Computed values

Crystal  Space group  Functional  Result
rhombohedral Rb2AuCl  R-3m, rhombohedral  PBEsol  directional harmonic mean hole mass ⟨1/mh*⟩⁻¹ 2.713 m_e; arithmetic mean of the Voigt and Reuss shear moduli 6.42 GPa; E_Hill 16.63 GPa; elastic stiffness constant C11 21.04 GPa; elastic stiffness constant C12 7.40 GPa
InAl3N2As2  Cm  MACE-MPA-0 (machine-learned potential)  arithmetic mean of the Voigt and Reuss shear moduli 31.57 GPa; E_Hill 84.21 GPa; VRH Poisson's ratio 0.334; Vickers hardness (empirical model) 4.767 GPa; polycrystalline longitudinal sound velocity 5.322 km s⁻¹; transverse wave speed cT in a polycrystalline solid 2.658 km s⁻¹